Simulation summary

At the r²SCAN level, the zirconium boride Zr18B in R-3m shows a density ρ of 6.33 g cm⁻³, an E_coh of 5.74 eV/atom and a DOS at the Fermi level of 0.661 per eV per atom.
According to r²SCAN, Fe2ReAl intermetallic in P4/mmm has a modulus of rigidity (G) of 101 GPa and a modulus of elasticity of 257 GPa.
At the r²SCAN level, Bi2GeO5 in Cmc21 shows a r2SCAN electronic dielectric constant of 4.83.
According to r²SCAN, Ti3Ta2C4 in C2/m has a modulus of rigidity (G) of 156 GPa and a modulus of elasticity of 382 GPa.
According to r²SCAN, HfTi3N2 in Amm2 has an elongation of the equilibrium crystal habit of 1.03, a flatness of the equilibrium crystal shape of 1.049, a surface area fraction of the dominant form on the equilibrium crystal shape of 24 %, an average surface energy of the equilibrium crystal shape of 2.38 J/m^2, a 5 nm particle formation energy of -1.159 eV/atom and a particle sphericity from the Wulff construction of 0.94.
According to r2SCAN+rVV10, Cs8Au8CrI15Br8 in P1 (remark: the magnetic order is undecided) has a largest atomic magnetic moment of 3.58 μ_B, a magnetic polarization J of 0.03 T, a modulus of the electron spin polarization P(E_F) of 37 % and an energy gain of the FM state over the most stable alternative spin configuration of 0.0 meV per magnetic atom.
According to r2SCAN+U, the (010) facet of zirconium vanadium oxide ZrV3O9 in Cc has an E_ads(H2O) on a metal or metalloid ion of -1.16 eV, an E_ads(CO) on a metal or metalloid ion of -0.80 eV and a CO adsorption energy minus H2O adsorption energy on a metal/metalloid cation of 0.36 eV.
At the r2SCAN+U level, the lead iron vanadium oxide PbFeV5O11 in Cmc21 (remark: the magnetic order is undecided) shows a largest atomic magnetic moment of 3.55 μ_B, a magnetic polarization J of 0.18 T and an energy gain of the FM state over the most stable alternative spin configuration of -13 meV per magnetic atom.